Calculated properties

PtSnSb in P2/m, no. 10 by r²SCAN => shear modulus 35.8 GPa, Young's modulus 96.0 GPa, Poisson ratio 0.34, density 10.2 g/cm³, hydrostatic bulk modulus 98.6 GPa, universal anisotropy index 1.4
LaAuIn in Pnma by r²SCAN => mean Bader charge (La) 1.53 e, mean Bader charge (Au) -1.44 e, mean Bader charge (In) -0.09 e
Ba3Fe2RhO9 in P-3m1, no. 164 by r²SCAN+U => field gradient Vzz (Fe) 2.09 ×10²¹ V/m², field gradient's asymmetry (Fe) 0.00, field gradient Vzz (Rh) 0.25 ×10²¹ V/m², field gradient's asymmetry (Rh) 0.00
Mg13Ag2 in P-1 by r²SCAN => bulk modulus 43 GPa
Nb3SnH2 in Ama2, no. 40 by r²SCAN => electrons per atom (filled shells, H 1s) 1.0, band centre from the Fermi level (filled shells, H 1s) -7.46 eV
Ni7Si2Sb in I4/mmm by r²SCAN => calculated band gap 0.0 eV
InCrF3 in C2/m by r²SCAN+U+rVV10 shifted to the HSE06 gap => onset of direct absorption at 10 per μm 1.74 eV, efficiency of an ideal solar cell 0.5 μm thick by direct absorption 28.2 %
rhombohedral Ni3Se2 by r²SCAN => states at the Fermi level 0.43 per eV per atom
CsNaNbOF5 in Pbcn, no. 60 by r²SCAN => electrons per atom (filled shells, Cs 5p) 6.0, band centre from the valence band top (filled shells, Cs 5p) -4.68 eV, electrons per atom (filled shells, Nb 4d) 2.3, band centre from the valence band top (filled shells, Nb 4d) -2.95 eV, electrons per atom (filled shells, O 2p) 4.7, band centre from the valence band top (filled shells, O 2p) -0.39 eV
Zr3(AsO4)4(O2)2 in P-1, no. 2 by r²SCAN shifted to the HSE06 gap => onset of direct absorption at 1 per μm 3.24 eV, calculated onset above band gap 0.08 eV, onset of direct absorption at 10 per μm 6.88 eV, direct absorption at 589 nm 0.00 per μm, efficiency of an ideal solar cell 0.5 μm thick by direct absorption 2.1 %
LiVF6 in C2/m, no. 12 by r²SCAN shifted to the HSE06 gap => onset of direct absorption at 1 per μm 5.02 eV, calculated onset above band gap 0.13 eV, onset of direct absorption at 10 per μm 5.31 eV, direct absorption at 589 nm 0.00 per μm, efficiency of an ideal solar cell 0.5 μm thick by direct absorption 0.0 %
ThRu in Cmcm, no. 63, 99Ru Mössbauer spectrum by r²SCAN => isomer shift against Ru metal (Ru) -0.05 mm/s, quadrupole coupling (Ru) -0.65 mm/s, field gradient Vzz (Ru) -8.38 ×10²¹ V/m², field gradient's asymmetry (Ru) 0.40
Y3RuPt2InSn2 in Amm2, no. 38 by r²SCAN => states at the Fermi level per eV per atom of its element (Y 4d) 0.73, states at the Fermi level per eV per atom of its element (Ru 4d) 1.32, states at the Fermi level per eV per atom of its element (Pt 5d) 0.17, states at the Fermi level per eV per atom of its element (In 5s) 0.022, states at the Fermi level per eV per atom of its element (In 5p) 0.73, states at the Fermi level per eV per atom of its element (Sn 5s) 0.022
RbPdPS4 in I4/mcm, no. 140 by r²SCAN+rVV10 => mean Bader charge (Rb) 0.84 e, mean Bader charge (Pd) 0.39 e, mean Bader charge (P) 1.52 e, mean Bader charge (S) -0.69 e
Rb2CrBr4Cl2 in Cmme, no. 67 by r²SCAN+U+rVV10 => net moment 0.0 μB per atom
Rb3KVCl6 in R-3c, no. 167 by r²SCAN+U+rVV10 => field gradient Vzz (Rb) -3.14 ×10²¹ V/m², field gradient's asymmetry (Rb) 0.31, quadrupole coupling size (Rb) 10.1 MHz, highest NQR line (Rb) 5.15 MHz, field gradient Vzz (K) -2.64 ×10²¹ V/m², field gradient's asymmetry (K) 0.00
AgBiO3 in Cmmm, no. 65 by r²SCAN => field gradient Vzz (Bi) 17.1 ×10²¹ V/m², field gradient's asymmetry (Bi) 0.73, quadrupole coupling size (Bi) 174 MHz, highest NQR line (Bi) 27.7 MHz
GaVO4 in Cmcm, no. 63 by GW (G0W0 from r²SCAN) => calculated least direct gap 5.44 eV, quasiparticle weight at valence top 0.75, quasiparticle weight at conduction bottom 0.75, calculated band gap with spin-orbit coupling 5.36 eV, calculated least direct gap with spin-orbit coupling 5.44 eV
Rb3Np2ZrSe6 in C2/m, no. 12 by r²SCAN+rVV10 => electrons per atom (filled shells, Se 4p) 4.8, band centre from the Fermi level (filled shells, Se 4p) -3.62 eV
NaTl3U2S6 in C2/m, no. 12 by r²SCAN+rVV10 => states at Fermi level with spin-orbit coupling 0.48 per eV per atom
SrPtF5 in C2/c, no. 15 by r²SCAN => mean Bader basin volume (Sr) 17.6 Å³, mean Bader basin volume (Pt) 14.9 Å³, mean Bader basin volume (F) 16.4 Å³
C20H24CuN18O8 in P-1, no. 2 by r²SCAN+rVV10 => bulk modulus 19 GPa
BaCoCl4 in I41/amd by r²SCAN+U+rVV10 => hole mass (in the ab plane) 30 m_e, hole mass (along c) 7.6 m_e
Sr2YRuO6 in Fm-3m, no. 225, 99Ru Mössbauer spectrum by r²SCAN => isomer shift against Ru metal (Ru) 0.15 mm/s, quadrupole coupling (Ru) -0.01 mm/s, field gradient Vzz (Ru) -0.179 ×10²¹ V/m², field gradient's asymmetry (Ru) 0.00
Cs3TlTe4 in Immm, no. 71 by r²SCAN+rVV10 => calculated band gap 0.3 eV
Ni5O8 in C2/m, no. 12 by HSE06 => calculated band gap 2.1 eV
Ir3Ge4 in C2/m by r²SCAN => interband ε2 (0.5 eV) 23, interband ε2 (0.75 eV) 18, interband ε2 (1 eV) 15, interband ε2 (1.25 eV) 11, interband ε2 (1.5 eV) 10, interband ε2 (2 eV) 14
YCoCuGe2 in I-4m2 by r²SCAN => volume 16 Å³ per atom
Sr2SnO4 in P4_2/ncm, no. 138 by r²SCAN => bulk over shear modulus 2.16, longitudinal sound speed 5.90 km/s, transverse sound speed 3.15 km/s, mean sound speed 3.52 km/s, Debye temperature 427 K, minimum lattice thermal conductivity 1.1 W/(m K)
Pt3Bi2S2 in C2/m by r²SCAN => reflectance (450 nm) 44 %, reflectance (550 nm) 49 %, reflectance (633 nm) 51 %, reflectance (650 nm) 51 %
CaRhIrAs2 in I-4m2, no. 119 by r²SCAN => reflectance (450 nm) 41 %, reflectance (550 nm) 43 %, reflectance (633 nm) 48 %, reflectance (650 nm) 48 %
Zr3Au2Al7 in R-3m, no. 166 by r²SCAN => nearest neighbours (Al–Al) 2.60 Å, nearest neighbours (Au–Al) 2.64 Å, nearest neighbours (Zr–Al) 3.05 Å, nearest neighbours (Zr–Au) 3.09 Å